At the DFT (r2SCAN) level, CaO6SiTe in P312 shows a net magnetic moment μ of 0.00 μB per atom.
According to DFT (r2SCAN), AgCoNiO4 in Pnma has a net magnetic moment μ of 0.00 μB per atom.
According to r2SCAN+rVV10, AlSbSeZn in Pmn21 has a net magnetic moment μ of 0.00 μB per atom.
At the DFT (r2SCAN) level, CoSi4Ta11 in P-1 (remark: the magnetic order is undecided) shows a net magnetic moment μ of 0.09 μB per atom.
According to r2SCAN+rVV10, As4Cs2P3Tl in Cc has a net magnetic moment μ of 0.00 μB per atom.
At the r2SCAN+rVV10 level, CdAl2SnSb4 in I-4 shows a net magnetic moment μ of 0.00 μB per atom.
At the DFT (r2SCAN) level, Br4CsI4In5O12Te4 in P1 shows a net magnetic moment μ of 0.00 μB per atom.
According to rev-vdW-DF2, LiGe2As2 in R-3m has a net magnetic moment μ of 0.00 μB per atom.
According to DFT (r2SCAN), MnOs3 in P63/mmc has a net magnetic moment μ of 0.28 μB per atom.
According to DFT (r2SCAN), Ag3Ti4 in I4/mmm has a net magnetic moment μ of 0.00 μB per atom.
At the r2SCAN+D4 level, B3MoW2 in Cmcm shows a net magnetic moment μ of 0.00 μB per atom.
According to DFT (r2SCAN), BiLiO3 in R3c has a net magnetic moment μ of 0.00 μB per atom.
At the r2SCAN+rVV10 level, PbTb5Te5 in C2/m (remark: 4f moments left out) shows a net magnetic moment μ of 0.00 μB per atom.
According to DFT (r2SCAN), KNdF4 in P-6 (remark: 4f moments left out) has a net magnetic moment μ of 0.00 μB per atom.
At the DFT (r2SCAN) level, NTc3 in P-6m2 shows a net magnetic moment μ of 0.00 μB per atom.
At the DFT (r2SCAN) level, Cu3Ge2P6Si3 in I-43m shows a net magnetic moment μ of 0.00 μB per atom.
At the r2SCAN+rVV10 level, InSi2P in Pca21 shows a net magnetic moment μ of 0.00 μB per atom.
According to DFT (r2SCAN), NSc3Sn in Pm-3m has a net magnetic moment μ of 0.00 μB per atom.
According to r2SCAN+rVV10, Ga2Te3 in Imm2 has a net magnetic moment μ of 0.00 μB per atom.
At the DFT (r2SCAN) level, Ir2CoGa in Fm-3m shows a net magnetic moment μ of 0.66 μB per atom.
At the DFT (r2SCAN) level, AlB8Nb2Ti in P6/mmm shows a net magnetic moment μ of 0.00 μB per atom.
According to DFT (r2SCAN), Co2Fe3Ir3 in R-3m has a net magnetic moment μ of 2.06 μB per atom.
According to HSEsol, BaHfTe4Tl2 in I-42m has a net magnetic moment μ of 0.00 μB per atom.
According to DFT (r2SCAN), As2NiSc2 in P63/mmc has a net magnetic moment μ of 0.00 μB per atom.